Ce-doped t-ZrO2 (P42/nmc) at 12.5% of cation sites, with dopants filling successive neighbouring cation planes perpendicular to the polar-phase c axis (Zr28Ce4O64 periodic cell, no epitaxial constraint, relaxed lattice) was studied in r²SCAN+rVV10, where its effective coordination number of Ce equals 7.8, its mean bond length around Ce equals 2.304 angstrom, its effective coordination number of Zr equals 6.6, its mean bond length around Zr equals 2.157 angstrom, its effective coordination number of O equals 3.4 and its mean bond length around O equals 2.175 angstrom.
polar orthorhombic (Pca21) ZrO2 with Ce on 6.25% of the cation sites ((001) film, equibiaxial strain 0%, one SQS realization, cell contents Zr30Ce2O64) was studied in r²SCAN+rVV10, where its effective coordination number of Ce equals 6.7, its mean bond length around Ce equals 2.266 angstrom, its effective coordination number of Zr equals 6.7, its mean bond length around Zr equals 2.149 angstrom, its effective coordination number of O equals 3.4 and its mean bond length around O equals 2.153 angstrom.
polar orthorhombic (Pca21) HfO2 with Ce on 6.25% of the cation sites ((001) film, equibiaxial strain -1%, one SQS realization, cell contents Hf30Ce2O64) was studied in r²SCAN+rVV10, where its effective coordination number of Ce equals 6.7, its mean bond length around Ce equals 2.252 angstrom, its effective coordination number of Hf equals 6.8, its mean bond length around Hf equals 2.126 angstrom, its effective coordination number of O equals 3.4 and its mean bond length around O equals 2.130 angstrom.
tetragonal (P42/nmc) HfO2 with Ce on 12.5% of the cation sites (clamped to the polar phase's (001) plane at +2% biaxial strain, in its own lowest orientation, one quasi-random Hf28Ce4O64 cell) was studied in r²SCAN+rVV10 (remark: the tetragonal cell is distorted, and is tetragonal only on average), where its effective coordination number of Ce equals 6.5, its mean bond length around Ce equals 2.254 angstrom, its effective coordination number of Hf equals 6.5, its mean bond length around Hf equals 2.124 angstrom, its effective coordination number of O equals 3.3 and its mean bond length around O equals 2.138 angstrom.